Calculated properties

crystal & space group & case & functional & remark & energy of formation [eV per atom] & measured \\
\hline
LaBaNaI$_6$ & No. 143 & - & r2SCAN+D3(BJ) & doubtful: it includes the strain energy of another functional's geometry & -2.06 & - \\
TlLi$_2$PBr$_6$ & No. 148 & - & r2SCAN+rVV10+SOC & - & -1.13 & - \\
ZrYBa$_2$O$_6$ & No. 12 & - & GAM & - & -2.66 & - \\
CSi$_3$ & No. 59 & - & PET-OMat-S (machine-learned potential) & - & 0.13 & - \\
Ga$_3$PAsSb & No. 8 & - & HSE06 & - & -0.35 & - \\
Rb$_2$KCsBr$_4$F$_4$ & No. 38 & - & r2SCAN+D4 & - & -2.04 & - \\
Bi$_3$Mg$_4$Cs & No. 123 & - & PBEsol & - & -0.38 & - \\
HgBeGe$_2$As$_4$ & No. 121 & - & PET-OMat-S (machine-learned potential) & - & -0.04 & - \\
Al$_4$PAsSb$_2$ & No. 156 & - & r²SCAN & - & -0.40 & - \\
RbCN & No. 59 & - & PET-MAD-S 1.6+D3(BJ) (machine-learned potential) & - & -0.43 & RbCN (Fm-3m): formation enthalpy -117 kJ/mol (298.15 K) \\
ZrSi$_5$N$_8$ & No. 216 & - & PBEsol & - & -1.05 & - \\
PdTi$_2$B$_2$ & No. 65 & - & PBEsol & - & -0.88 & - \\
Ti$_3$P$_4$ & No. 62 & - & PET-OMat-S (machine-learned potential) & - & -0.85 & - \\
AuAgCs$_2$Te$_2$ & No. 187 & - & LDA & - & -0.66 & - \\
BaSrF4 & P4/nmm & 2 + 2 superlattice & PET-MAD-S 1.6 (machine-learned potential) & - & -4.24 & - \\
MgGeSe$_2$ & No. 164 & - & r²SCAN & - & -0.73 & - \\